First-principles data

crystal	symmetry	case	method	remark	result	observed
Ag3 P1 Se4	Pmn21	Ni(P), 1/4 substitution	r2SCAN+rVV10	-	substitution energy 1.13 eV	-
(110) Fe1 In1 Rh2 surface	Fm-3m	8.7 Å thick	PBEsol	-	density of states within about 0.2 eV of the Fermi level 0.547 states/eV per atom; spin polarisation near the Fermi level -47.10 %; largest spin moment on one atom 3.259 μB	-
In2AuCoSb2	R-3m	(11-20) surface, 4.4 Å film	PBEsol	-	work function 4.36 eV	-
S1 Se3 Sn1 V1	Pm	two-dimensional crystal, 2 monolayers	BEEF-vdW	-	density of states within about 0.2 eV of the Fermi level 0.534 states/eV per atom; largest spin moment on one atom 1.069 μB	-
LaBiO3	P21/c	(010) surface, 12.7 Å film	PBEsol	doubtful: the cells may differ in a second way, such as a distortion that only some of them made, so their differences needn't come from the stated change	electron affinity 2.43 eV	-
La2 O5 Pd2	P42/m	-	HSE06	-	lattice constant a 6.696 Å; lattice constant c 5.604 Å	a = 6.686, c = 5.616 Å (powder)
Al6 Ni5 Pt1	Pmmm	V(Ni)^0 (site 1 of 3), 24-site supercell, all Δμ = 0 relative to the elemental phases	SOGGA11	doubtful: it includes the strain energy of another functional's geometry	formation energy 0.45 eV	-
Pt1 Sr1 Zn1	P4/nmm	-	r2SCAN	-	density of states within about 0.2 eV of the Fermi level 0.284 states/eV per atom	-
Hf3 Se2	I4/mmm	two-dimensional crystal, 2 monolayers	r2SCAN+D3(BJ)	-	density of states within about 0.2 eV of the Fermi level 0.284 states/eV per atom	-
Al3 As1 Ga1 Sb3	R3m	Al(As)^0, 32-atom supercell	LDA	doubtful: the moment doesn't fit the electron count, so bands are partly filled on this k-mesh	calculated gap between filled and empty levels 0.000 eV	-
Cd4 Te5 Zn1	I-4	-	r2SCAN	-	volume 33.8 Å³/atom	-
Al3 As2 In1 P2	Cm	-	GFN1-xTB (tight binding)	-	shear modulus (Hill average) 26.57 GPa; Young's modulus (Hill average) 70.16 GPa; Poisson's ratio (Hill average) 0.321; Vickers hardness (empirical estimate) 4.011 GPa; longitudinal speed of sound in a polycrystal 5.178 km/s; transverse speed of sound in a polycrystal 2.661 km/s	-